Simulation summary

Q: What does G0W0@ωB97X-D3(BJ)//ωB97X-D3(BJ) give for gaseous GeMe3(NEt2) (name: (diethylamino)trimethylgermane) (remark: not checked against measurements)?
A: The ionization energy of occupied level 15, counted from the highest, degenerate levels grouped is 20.6 eV, the ionization energy of occupied level 16, counted from the highest, degenerate levels grouped is 21.9 eV, the ionization energy of occupied level 17, counted from the highest, degenerate levels grouped is 22.5 eV, the ionization energy of occupied level 18, counted from the highest, degenerate levels grouped is 22.9 eV, the ionization energy of occupied level 19, counted from the highest, degenerate levels grouped is 24.1 eV and the ionization energy of occupied level 20, counted from the highest, degenerate levels grouped is 27.2 eV.